First-principles data

Cu (Fm-3m), solute element Ru at the (111)-oriented free surface, non-reconstructed (557) vicinal, terraces 12.4 Å across bounded by close-packed type-A steps (square-faceted risers), Ru line density 1 per 7.6 Å of step; PBEsol (remark: not checked against measurements); binding energy to the step (from its best terrace site to its best step site, positive if it gathers at steps) 0.12 eV; change in the step energy per length (on moving the Ru from the terrace to the step) -16 meV/Å; log10 of the ratio of its best step site's occupancy to its best terrace site's (dilute Boltzmann estimate at 25 °C) 2.0; log10 of the ratio of its best step site's occupancy to its best terrace site's (dilute Boltzmann estimate at 200 °C) 1.3; log10 of the ratio of its best step site's occupancy to its best terrace site's (dilute Boltzmann estimate at 400 °C) 0.9